Calculations on Al2PtTi (space group Fm-3m) (pressurized to 4.5 GPa) with DFT (PBE) yield a net magnetic moment of 0.00 μB per atom.

With revTPSS, we obtain for Cr3Se4 (space group C2/m) (ferromagnetic (010) planes stacked antiferromagnetically) a net magnetic moment of 0.00 μB per atom.

Calculations on MnVOF5 (space group P31) with DFT (r2SCAN) yield a net magnetic moment of 0.62 μB per atom.

With PBE+U, we obtain for BiNiO5Ti (space group P-1) a net magnetic moment of 0.12 μB per atom.